Calculated properties

## amorphous InGaZnO4 of low density (4.75 g/cm³), O atom (bonded to 2 Ga and 1 Zn; 3.28 Å from the defect) at interstitial H (charge +1; as a hydroxyl; nearest metals Zn at 2.4 Å, Ga at 2.5 Å, Zn at 2.7 Å, Zn at 3.3 Å and Zn at 3.3 Å)
r²SCAN results
remark: such values missed their lab check; a learned potential made the glass; includes a lasting rearrangement of the glass; the sign means little, as η is near 1
¹⁷O NMR quadrupolar coupling parameter C_Q: -4.96 MHz
EFG asymmetry parameter η: 0.93